Computed values

With B3LYP-D4/C-PCM, we obtain for the aqueous cleavage of the Hf-O bond of Hf(OH)3-OTi(OH)3 (a cluster model of doped or mixed HfO2) by HF (microsolvated by 3 extra waters, 1 mol/L etchant, metal binds the entering ligand first) (remark: this method missed its lab check; the metal has fewer neighbors than in many solids, so may react far more easily than its film; the metal may hold too few waters; ωB97M-V's barriers on metals are below measured ones; forms with a further bridge, which can be much lower, were left out) an increase in Gibbs energy at 25 °C across the pair of points setting the barrier in ωB97M-V of 63.7 kJ/mol.

Calculations on the aqueous cleavage of the Ge-Ge bond of GeH2(GeH3)-GeH3 (a cluster model of germanium) by two HF (3 additional explicit water molecules, 1 M preassociated etchant, direct pathway without adduct formation) with B3LYP-D4/C-PCM (remark: this method missed its lab check; ωB97M-V's barriers for Ge and SiGe are far above those from measured etch rates) yield an increase in Gibbs energy at 25 °C across the pair of points setting the barrier in ωB97M-V of 171.7 kJ/mol.

With B3LYP-D4/C-PCM, we obtain for the rupture of the Si–O linkage of Si(OH)2F-OH by the F⁻ anion with water as solvent (with 3 extra explicit water molecules and 1 M etchant, via an associative route) (remark: this method missed its lab check) an increase in Gibbs energy at 25 °C across the pair of points setting the barrier in ωB97M-V of 63.4 kJ/mol.

Calculations on Si–O bond scission in aqueous Si(OH)3-OSi(OH)3, a molecular model of SiO2, by H2O with the aid of HF (with 3 extra explicit water molecules and 1 M etchant, via an associative route) with B3LYP-D4/C-PCM (remark: this method missed its lab check) yield an increase in Gibbs energy at 25 °C across the pair of points setting the barrier in ωB97M-V of 81.2 kJ/mol.